DFT results

At the HISS level, a Ga-site vacancy close to the Al2SiO5/GaN(0001) interface (1.5 Å into GaN from interface 2, N-face GaN (000-1) / Al2SiO5, 4-fold N coordination) (remark: one site in one model; shallow levels aren't counted; the defect moves or rebonds away from this site; includes a wider rearrangement of the stack) shows a stable charge state at the VBM of GaN of 4 e and a favored charge state under n-type-limit conditions, EF = EC of GaN of -3 e.

At the r2SCAN level, a Ga atom (bonded to 5 O; 3.85 Å from the defect) at interstitial H (charge -1; as a hydroxyl; nearest metals Ga at 2.6 Å, In at 2.7 Å, Ga at 2.8 Å, Ga at 3.1 Å and Ga at 3.2 Å) in amorphous In-Ga oxide (In:Ga = 1:5) (remark: such values missed their lab check; a learned potential made the glass; metals trap two of the electrons, and in HSE06 such forms are almost never as stable as charge +1; includes a lasting rearrangement of the glass) shows a ⁷¹Ga quadrupole coupling C_Q (eQV_zz/h) of 14.0 MHz and an electric field gradient asymmetry parameter of 0.46.

At the RPBE//rev-vdW-DF2 level, the reaction TaH(NH3)Cp2* → Ta(NH3)Cp2* + H* on N-terminated ε-TaN(10-11) (remark: an adsorbate's ring lies on the surface, and has nearly left its metal; the barrier may be far too high, as the path may not begin at the reactant's lowest pose) shows a barrier height from the adsorbed reactant to the transition state of 0.73 eV.

According to optB88-vdW//rev-vdW-DF2, the dissociation of adsorbed MoO2Br2 into adsorbed MoOBr2 and O on Si-precovered Mo(321) (5.4 Si atoms per nm²) (periodic surface cell of 1.11 square nanometres) (remark: the same calculation in rev-vdW-DF2 missed its lab check on clean surfaces' barriers; it may split as it lands) has a barrier height from the adsorbed reactant to the transition state of 0.34 eV.